Calculated properties

With r2SCAN+SOC, we obtain for holes in the valence band of Ag2As3 (#12) (remark: The undoped crystal's own electrons and holes change the coefficient by 10 μV/K or more up to 10¹⁹ per cm³ at 600 K and up to 10²⁰ at 900 K, and the second set's often at heavier doping and lower temperature too. Those values, of which some even have their sign reversed, hang on the gap, and on giving electrons and holes the same relaxation time. r2SCAN usually makes a gap too narrow. HSE06 gives these bands a gap of 0.75 eV) a Seebeck coefficient at 600 K (doping 1e+18 per cm³) of -75 μV/K, a Seebeck coefficient at 600 K (doping 1e+19 per cm³) of 390 μV/K, a Seebeck coefficient at 600 K (doping 1e+20 per cm³) of 284 μV/K and a Seebeck coefficient at 600 K (doping 1e+21 per cm³) of 102 μV/K. Calculations on AcHS (#194) with r2SCAN meta-GGA yield a rms displacement along one axis at 298 K (Ac) of 0.073 Å, a rms displacement along one axis at 298 K (H) of 0.153 Å and a rms displacement along one axis at 298 K (S) of 0.088 Å.